Calculations on Ge3N8PbSi2 in Pm, No. 6 (uniaxial strain ∥ [010]: -3.6%) with PW91 (remark: doubtful) yield a hole mass (harmonic mean over directions) of 2.822 m_e.
Calculations on Ba2SrTi3O9 in Cmmm with DFT-PBE (remark: doubtful) yield a hole mass (harmonic mean over directions) of 1.094 m_e.
Calculations on La2O6PbTi in R-3, No. 148 with DFT-PBE yield a hole mass (harmonic mean over directions) of 0.865 m_e, a shear modulus (Hill average) of 41.39 GPa, a Young's modulus (Hill average) of 108.1 GPa, an elastic constant C11 of 196.6 GPa and an elastic constant C12 of 93.91 GPa.
Calculations on As3N5 in Imm2, No. 44 (biaxial ε∥ = +2.4%, (100) plane) with r²SCAN+rVV10 yield a hole mass (harmonic mean over directions) of 1.375 m_e, an energy relative to the unstrained cell of 6.415 meV/atom and a mean in-plane stress, positive in tension of 4.003 GPa.
With DFT-PBE, we obtain for Ag3AsSe3 in R3c, No. 161 a hole mass (harmonic mean over directions) of 0.575 m_e.
With DFT-PBEsol, we obtain for BYNO in Fm-3m, No. 225 (-4.5% [111] uniaxial strain, lateral dimensions fixed) a hole mass (harmonic mean over directions) of 1.334 m_e and a uniaxial stress, positive in tension of -12.16 GPa.
Calculations on GeSc4Te7 in P-3m1, No. 164 (biaxial ε∥ = +0.8%, (0001) plane) with LAK yield a hole mass (harmonic mean over directions) of 0.460 m_e.
With PBE+D3(BJ), we obtain for AlB3N4 in Pmm2, No. 25 (remark: doubtful) a hole mass (harmonic mean over directions) of 1.099 m_e.
With DFT-PBEsol, we obtain for C2GePb in P-4m2, No. 115 a hole mass (harmonic mean over directions) of 0.126 m_e, a shear modulus (Hill average) of 93.31 GPa, a Young's modulus (Hill average) of 228.7 GPa, an elastic constant C11 of 287.6 GPa and an elastic constant C12 of 34.17 GPa.
Calculations on scandium tantalate in Pbcn, No. 60 with DFT-PBE (remark: doubtful) yield a hole mass (harmonic mean over directions) of 2.033 m_e.
With PW91, we obtain for Li2BiNbO6 in R-3 (on the lattice of Li2TaNbO6) a hole mass (harmonic mean over directions) of 2.032 m_e.
Calculations on PbTi2SnO6 in P4mm (+1.5% biaxial strain in the (110) plane, other dimensions held) with DFT-r2SCAN yield a hole mass (harmonic mean over directions) of 0.559 m_e, an energy relative to the unstrained cell of 2.711 meV/atom and a mean in-plane stress, positive in tension of 2.561 GPa.
Calculations on GeO8SiSn2 in I-4, No. 82 with DFT-PBEsol (remark: doubtful) yield a hole mass (harmonic mean over directions) of 7.569 m_e.
Calculations on Na2H2SbCl in Pm (at 4 GPa) with DFT-PBE (remark: doubtful) yield a hole mass (harmonic mean over directions) of 0.772 m_e.
Calculations on Cd2Mg2SeTe3 in Fmm2, No. 42 with WC yield a hole mass (harmonic mean over directions) of 0.298 m_e.
With DFT-PBE, we obtain for AlInGa4N6 in Cm (+0.75% shear strain between [100] and [010]) a hole mass (harmonic mean over directions) of 0.491 m_e, an energy relative to the unstrained cell of 0.204 meV/atom and a shear stress of 0.715 GPa.
With DFT (LDA), we obtain for Al4BN6Y in P3m1, No. 156 (at 12 GPa) a hole mass (harmonic mean over directions) of 0.997 m_e.
Calculations on GeS6SiSn in Cc, No. 9 (biaxial ε∥ = -3%, (001) plane) with LAK yield a hole mass (harmonic mean over directions) of 1.127 m_e.
With DFT-PBEsol, we obtain for Cd2MgSe3 in P3m1, No. 156 (+4.5% [1-100] uniaxial strain, lateral dimensions fixed) a hole mass (harmonic mean over directions) of 0.220 m_e, an energy relative to the unstrained cell of 12.29 meV/atom and a uniaxial stress, positive in tension of 3.289 GPa.
With DFT (LDA), we obtain for AlGa3P4 in P-43m, No. 215 a hole mass (harmonic mean over directions) of 0.244 m_e.
Calculations on As3Ga4P in Amm2, No. 38 (biaxial ε∥ = +3%, (001) plane) with r²SCAN+rVV10 yield a hole mass (harmonic mean over directions) of 0.120 m_e, an energy relative to the unstrained cell of 15.11 meV/atom and a mean in-plane stress, positive in tension of 3.552 GPa.
With DFT-PBEsol, we obtain for Sc2AlGaO6 in Cm (at 12 GPa) (remark: doubtful) a hole mass (harmonic mean over directions) of 1.378 m_e.
With DFT-PBE, we obtain for Al2InO6Sc in R3, No. 146 (biaxial ε∥ = -1%, (0001) plane) (remark: doubtful) a hole mass (harmonic mean over directions) of 2.027 m_e.
Calculations on Ni3O6S in R3, No. 146 with DFT-PBE (remark: not the ground state; doubtful) yield a hole mass (harmonic mean over directions) of 3.095 m_e.